Calculated properties

Q: What does PET-OMat-S (machine-learned potential) give for ordered Ta$_{2}$Ge$_{0.5}$Si$_{0.5}$ (space group P4/mcc)?
A: The lowest optical phonon at the zone centre (negative if imaginary) is 97.37 cm⁻¹.